DFT results

Crystal & Symmetry & Case & Functional & Result \\
\hline
potassium aluminum oxide K3AlO3 & C2/m & cadmium substitutional on aluminum (CdAl), on 1 of 4 sublattice sites & hybrid DFT (HSE06) & lattice parameter a 7.072 angstrom; b-axis lattice constant 11.06 angstrom; c 6.594 angstrom; ⟨d⟩ from the doped site to its 4 NNs 2.141 angstrom; volume change per atom 3.937 % \\
CaIr2Sn2 intermetallic & P4/nmm & - & DFT (r2SCAN) & lattice parameter a 4.400 angstrom; c 11.06 angstrom; density 10.26 g/cm3; average distance from each atom to its closest neighbor 2.766 angstrom; minimum interatomic distance 2.608 angstrom \\